| Compound | Space group | System | Functional | Remark | Computed energy band gap [eV] | experiment |
|---|---|---|---|---|---|---|
| ordered AuBr0.5I0.5 | No. 101 | two-dimensional crystal, 2 layers thick | HSE06+D3(BJ) | - | 2.18 | - |
| KRb2At3 | No. 164 | - | HISS | - | 4.17 | - |
| magnesium nickel germanide MgNi6Ge6 | No. 191 | - | HISS | - | 0.00 | - |
| RuIr intermetallic | No. 51 | (001) face, film 9.4 angstroms in thickness | HISS | - | 0.00 | - |
| AuSnSb | Pbca | - | optPBE-vdW | - | 0.00 | - |
| Ni2SnSb | P-6m2 | (11-20) surface, 9.8 Å film | HSE06 | - | 0.00 | - |
| BaZnAl2 intermetallic | No. 166 | (11-20) face, film 8.6 angstroms in thickness | r2SCAN | - | 0.00 | - |
| zirconium tantalum nitride Zr3TaN2 | No. 63 | (010) face, film 11.0 angstroms in thickness | HSE06 | - | 0.00 | - |
| (100) AgBaSeF surface | No. 129 | film 6.5 angstroms in thickness | HSE06 | - | 1.81 | - |
| Pb2HgMgS2Se2 | No. 10 | - | r2SCAN | doubtful: so small a gap may close between the k-points | 0.06 | - |
| sodium lithium titanium fluoride NaLiTiF6 | No. 149 | - | r2SCAN | - | 5.61 | - |
| FePd3Cu intermetallic | No. 63 | - | HISS | - | 0.00 | - |
| mercury aluminum gallium selenide Hg2AlGa3Se4 | No. 8 | - | r2SCAN | - | 1.78 | - |
| lead zinc sulfide Pb3Zn2S5 | No. 12 | (010) face, film 4.1 angstroms in thickness | HSEsol+SOC | - | 2.30 | - |
| CaPdBN | P4/nmm | (100) surface, 16.8 Å film | PBEsol | - | 0.00 | - |
| InSiS3 | No. 162 | - | rev-vdW-DF2 | - | 1.08 | - |
| Rh4Mn4Zr3HfGe4 | No. 215 | - | SOGGA11 | - | 0.16 | - |
| zirconium monogermanide | No. 63 | - | r2SCAN+SOC | - | 0.00 | ZrGe (Pnma): band gap = 0 eV (metallic, no gap) |
| Li2SiGe3As6 | No. 1 | - | r2SCAN | - | 0.00 | - |
| Zn2In3 intermetallic | No. 127 | (100) face, film 10.8 angstroms in thickness | HISS | - | 0.00 | - |
| iron thallium sulfide Fe2TlS2 | No. 139 | (100) face, film 3.6 angstroms in thickness | PBEsol+DMFT | - | 0.00 | - |
| ordered Hf0.6Zr0.4C | No. 139 | - | HSE06 | - | 0.00 | - |
| pyrite-type SnN2 | - | - | SG4 | - | 1.18 | - |
| ytterbium iron germanide YbFeGe | No. 12 | - | HISS | - | 0.00 | - |